Computed values

* the intermediate in the aqueous oxidation of the Ge-Si bond of GeH(SiH3)(OH)-SiH3 (a cluster model of SiGe) by H2O2 with HF, 3 further explicit waters, etchant at 1 mol/L, its parts already together, multistep oxidation; at this point: with the bond whole: ωB97M-V/SMD//B3LYP-D4 Ge-Si Wiberg bond order (bond to the leaving group) 0.41, IAO atomic charge at the Ge centre 0.15 e, intrinsic atomic orbital (IAO) charge of the departing silicon 0.94 e